Computed values

MgS (magnesium sulfide), (001)-oriented slab, thickness t ≈ 10 Å by PBE => electron affinity 2.61 eV